## Ba4NiAgO8 (Cmmm)
r2SCAN meta-GGA results
volume per atom: 15 Å³/atom

## Be2SnGeSb4 (I-4)
DFT (PBEsol) results
volume per atom: 26 Å³/atom

## Ba<sub>2</sub>AgIn<sub>4</sub>Al<sub>3</sub> (P-4m2)
HSE06 hybrid DFT results
volume per atom: 27 Å³/atom

## GdCuOSe (P4/nmm)
SevenNet-0 (machine-learned potential) results
volume per atom: 17 Å³/atom